Computed values

1. Sc2Sr3O5Te (P4/mmm, tetragonal), (102) surface, terminated by a half layer of Sr, with O beneath, from the bulk band edges: r2SCAN VBM depth below vacuum 3.4 eV
2. Nb0.733W0.267B (Cmcm, orthorhombic), randomly mixed alloy: r2SCAN E_form -0.7 eV/atom
3. CrLa2N4 (Pnma, orthorhombic): r2SCAN distance to the convex hull 0.0 meV/atom, cohesive energy (E_coh) 5.71 eV/atom, crystallographic density D_x 6.28 g/cc
4. BaTiO3 (barium titanate) (P63/mmc, hexagonal), (10-10) surface, terminated by a half layer of Ba2O2, with 2 O beneath: r2SCAN surface energy γ 0.8 J/m2